Calculated properties

Within DFT (r2SCAN), L21 Co₂MnSb is found to have a crystal density of 9.18 g/cc, an energy relative to competing phases of -22 meV/atom, an E_coh of 3.97 eV per atom and a DOS at EF of 0.20 per eV per atom.
Within DFT (r2SCAN), Co4 Fe5 Rh1 (P4/mmm) is found to have a crystal density of 8.67 g/cc, an energy relative to competing phases of 7 meV/atom, an E_coh of 4.98 eV per atom and a DOS at EF of 0.44 per eV per atom.